Computed values

A substitutional C atom next to a substitutional Zn atom in c-silicon (charge 0, spin 1, about C3v symmetry, nucleus: Si with 4 Si at 2.35 to 2.37 Å, 3.86 Å from the atom with the most spin, mean of 6 alike) was studied in HSE06 hybrid DFT (remark: the isotropic part lacks core polarization), where its smallest-magnitude principal value of the ²⁹Si hyperfine tensor equals -4.36 MHz, its ²⁹Si A-tensor principal component of second-largest magnitude equals -4.56 MHz and its silicon-29 hyperfine interaction along the principal axis of strongest coupling equals -12.1 MHz.